Q: What does r2SCAN give for O4 Ru1 Tb1 [P2_1/c] (remark: 4f moments left out)?
A: The largest atom-resolved magnetic moment is 1.37 μB, the J_s is 0.00 T and the E(lowest non-FM order) − E(FM) is -147 meV per magnetic atom.